compound  symmetry  system  method  energy of formation [eV/atom]
NiMnAl2O6  R3  -  DFT-HSE06  -2.34
A15 Nb3Si  Pm-3n  non-spin-polarized  DFT-r2SCAN  -0.41
Al6 N3 O1  P3m1  -  DFT-r2SCAN  -1.47
copper antimonide (Cu3Sb2)  P-3  -  r2SCAN+rVV10  0.10
aluminum hafnium vanadium oxide (AlHfVO6)  P21/c  -  DFT-r2SCAN  -3.15
Cu1 La1 Si1 Te4  Ama2  non-spin-polarized  r2SCAN+rVV10  -0.71
NiSnSb2S6  P-31m  -  r2SCAN+rVV10  -0.28
In4C10F7  P1  no spin  r2SCAN+rVV10  -1.23